Calculated properties

| Formula | Space group | Case | Method | Remark | Theoretical largest Eg near the Fermi energy [eV] | Theoretical energy gap between occupied and unoccupied states [eV] | Cell spin magnetic moment [μ_B] | Maximum spin magnetic moment on a single atom [μ_B] |
|---|---|---|---|---|---|---|---|---|
| Sc₃In₂AlN₆ | #25 | neutral V_In defect (site 1 of 2), simulation box of 48 atoms | LC-ωPBE | doubtful: the moment doesn't fit the electron count, so bands are partly filled on this k-mesh | 2.095 | 0.000 | 1.75 | 0.685 |